Calculated properties

According to HSE, N substituting for O in HfO2 (Pca2_1) (on the O site with 3 Hf neighbours at a mean 2.10 Å, net spin 1 μB at charge +2 and 0 μB at charge +1, in a metastable form at charge +1) (remark: such values missed their lab check) has a relaxation energy (charge +2, from the geometry of charge +1) of 1.25 eV, a Huang Rhys factor (charge +2, from the geometry of charge +1) of 31, an effective phonon energy (charge +2, along the +2/+1 configuration coordinate) of 35 meV, a relaxation energy (charge +1, from the geometry of charge +2) of 1.23 eV, a Huang Rhys factor (charge +1, from the geometry of charge +2) of 34 and an effective phonon energy (charge +1, along the +2/+1 configuration coordinate) of 31 meV.